DFT results

Compound & Symmetry & Functional & Result & observed \\
\hline
BaAg4S3 & Cmcm & r2SCAN shifted to the HSE06 gap & refractive index n along [100] at λ = 589 nm 2.89; refractive index along the b axis at 589 nm 3.12; refractive index for 589 nm light polarised parallel to the c-axis 2.84 & - \\
Zr3O3N2 & Cm & r2SCAN shifted to the HSE06 gap & index of refraction at 6° to the a-axis for a wavelength of 589 nm 2.24; refractive index at 589 nm nearly normal to the ab plane 2.32; refractive index along the b axis at 589 nm 2.44 & - \\
K2LiAsS4 & Fddd & r2SCAN+rVV10 shifted to the HSE06 gap & refractive index n along [100] at λ = 589 nm 2.03; refractive index along the b axis at 589 nm 2.07; refractive index for 589 nm light polarised parallel to the c-axis 2.02 & - \\
Cs2EuAt4 & I4/mmm & r2SCAN+rVV10 shifted to the HSE06 gap & ordinary index n_o at 589 nm (E ⊥ c) 1.83; refractive index for 589 nm light polarised parallel to the c-axis 1.82 & - \\
RbVO(PO4) & P2_12_12_1 & r2SCAN+U shifted to the HSE06 gap & refractive index n along [100] at λ = 589 nm 1.60; refractive index along the b axis at 589 nm 1.68; refractive index for 589 nm light polarised parallel to the c-axis 1.73 & - \\
Zn3(AsO4)2·4H2O & P-1 & r2SCAN shifted to the HSE06 gap & n(589 nm) at 34° from the b axis 1.67; index of refraction at 32° to the a-axis for a wavelength of 589 nm 1.68; refractive index at 21° from [001] at a wavelength of 589 nm 1.70 & - \\
Zr3PoCl7 & P1 & r2SCAN+rVV10 shifted to the HSE06 gap & index of refraction at 21° to the a-axis for a wavelength of 589 nm 2.49; refractive index at 33° from [001] at a wavelength of 589 nm 2.60; n(589 nm) at 56° from the b axis 2.93 & - \\
Na6MoAs4 & P6_3mc & r2SCAN+rVV10 shifted to the HSE06 gap & ordinary index n_o at 589 nm (E ⊥ c) 2.65; refractive index for 589 nm light polarised parallel to the c-axis 2.33 & - \\
C24H26Br2Si2 & P-1 & r2SCAN+rVV10 shifted to the HSE06 gap & n(589 nm) at 28° from the b axis 1.63; index of refraction at 43° to the a-axis for a wavelength of 589 nm 2.00; refractive index at 28° from [001] at a wavelength of 589 nm 2.14 & - \\
Ca2HfSnO6 & P2_1/c & r2SCAN shifted to the HSE06 gap & refractive index at 589 nm nearly normal to the ab plane 1.94; refractive index along the b axis at 589 nm 1.96; index of refraction at 10° to the a-axis for a wavelength of 589 nm 1.96 & - \\
CaEuNBr & R3m & r2SCAN shifted to the HSE06 gap & ordinary index n_o at 589 nm (E ⊥ c) 2.57; refractive index for 589 nm light polarised parallel to the c-axis 2.50 & - \\
InCrS3 & Cmc2_1 & r2SCAN+rVV10 shifted to the HSE06 gap & refractive index n along [100] at λ = 589 nm 3.15; refractive index along the b axis at 589 nm 2.95; refractive index for 589 nm light polarised parallel to the c-axis 3.36 & - \\
KInAs & C2/m & r2SCAN+rVV10 shifted to the HSE06 gap & refractive index for 589 nm light polarised parallel to the c-axis 3.18; refractive index along the b axis at 589 nm 3.59; RI (589 nm, ⊥ bc plane) 3.75 & - \\
Y2NiF8 & C2/m & r2SCAN+U shifted to the HSE06 gap & refractive index at 589 nm normal to the ab plane 1.51; refractive index along the b axis at 589 nm 1.53; refractive index n along [100] at λ = 589 nm 1.56 & - \\
GaP3O9 & P2_1/c & r2SCAN shifted to the HSE06 gap & refractive index at 51° from [001] at a wavelength of 589 nm 1.52; refractive index along the b axis at 589 nm 1.52; index of refraction at 35° to the a-axis for a wavelength of 589 nm 1.53 & - \\
ordered W0.5Mo0.5Te0.5Se1.5 & P3m1 & r2SCAN shifted to the HSE06 gap + spin-orbit coupling & ordinary index n_o at 589 nm (E ⊥ c) 4.67; refractive index for 589 nm light polarised parallel to the c-axis 3.53 & - \\
NaNpCl6 & C2/m & r2SCAN+rVV10 shifted to the HSE06 gap & RI (589 nm, ⊥ bc plane) 1.93; refractive index along the b axis at 589 nm 1.96; refractive index for 589 nm light polarised parallel to the c-axis 1.97 & - \\
Zn2As2O7 & C2/m & r2SCAN shifted to the HSE06 gap & index of refraction at 33° to the a-axis for a wavelength of 589 nm 1.82; refractive index at 48° from [001] at a wavelength of 589 nm 1.83; refractive index along the b axis at 589 nm 1.84 & - \\
LiMnCr2F8 & Cmm2 & r2SCAN+U shifted to the HSE06 gap & refractive index n along [100] at λ = 589 nm 1.54; refractive index along the b axis at 589 nm 1.52; refractive index for 589 nm light polarised parallel to the c-axis 1.69 & - \\
ErHBrCl & P-3m1 & r2SCAN+rVV10 shifted to the HSE06 gap & ordinary index n_o at 589 nm (E ⊥ c) 2.11; refractive index for 589 nm light polarised parallel to the c-axis 2.01 & - \\
I-AuBr & - & r2SCAN+rVV10 shifted to the HSE06 gap & ordinary index n_o at 589 nm (E ⊥ c) 2.47; refractive index for 589 nm light polarised parallel to the c-axis 2.63 & - \\
ordered Cs1.5RbK0.5As & P3m1 & r2SCAN+rVV10 shifted to the HSE06 gap & ordinary index n_o at 589 nm (E ⊥ c) 1.92; refractive index for 589 nm light polarised parallel to the c-axis 3.20 & - \\
Sr2Ca2BiSbO & I4mm & r2SCAN+rVV10 shifted to the HSE06 gap & ordinary index n_o at 589 nm (E ⊥ c) 3.29; refractive index for 589 nm light polarised parallel to the c-axis 3.19 & - \\
YGaTeO6 & P-31c & r2SCAN shifted to the HSE06 gap & ordinary index n_o at 589 nm (E ⊥ c) 1.89; refractive index for 589 nm light polarised parallel to the c-axis 1.86 & - \\
Tl3TbBi2Se6 & C2/m & r2SCAN+rVV10 shifted to the HSE06 gap & refractive index along the b axis at 589 nm 4.48; refractive index at 589 nm nearly parallel to a* 4.50; refractive index at 3° from [001] at a wavelength of 589 nm 4.70 & - \\
Ba2Pd(PO4)2 & C2/m & r2SCAN shifted to the HSE06 gap & refractive index at 14° from [001] at a wavelength of 589 nm 1.66; refractive index along the b axis at 589 nm 1.75; index of refraction at 29° to the a-axis for a wavelength of 589 nm 1.76 & - \\
K2RuO3 & P6_3/m & r2SCAN shifted to the HSE06 gap & ordinary index n_o at 589 nm (E ⊥ c) 1.86; refractive index for 589 nm light polarised parallel to the c-axis 1.66 & - \\
KMnO4 & Pnma & r2SCAN shifted to the HSE06 gap & refractive index n along [100] at λ = 589 nm 2.20; refractive index along the b axis at 589 nm 2.20; refractive index for 589 nm light polarised parallel to the c-axis 2.21 & refractive index 1.59 (orthorhombic, H0_2, at 589 nm), refractive index 1.59 (orthorhombic, at 589 nm, 298 K, anisotropic crystal) \\
AgPdF4 & P2_1/c & r2SCAN shifted to the HSE06 gap & index of refraction at 23° to the a-axis for a wavelength of 589 nm 2.33; refractive index along the b axis at 589 nm 2.60; refractive index at 31° from [001] at a wavelength of 589 nm 2.63 & - \\
Ba2Cd2As3 & C2/m & r2SCAN+rVV10 shifted to the HSE06 gap & index of refraction at 63° to the a-axis for a wavelength of 589 nm 3.56; refractive index along the b axis at 589 nm 3.87; refractive index at 27° from [001] at a wavelength of 589 nm 3.95 & - \\
Cs3TeSe & P-6 & r2SCAN+rVV10 shifted to the HSE06 gap & ordinary index n_o at 589 nm (E ⊥ c) 2.07; refractive index for 589 nm light polarised parallel to the c-axis 2.18 & - \\
ordered Rb0.5Li0.5SrBr3 & R3 & r2SCAN+rVV10 shifted to the HSE06 gap & ordinary index n_o at 589 nm (E ⊥ c) 1.73; refractive index for 589 nm light polarised parallel to the c-axis 1.72 & - \\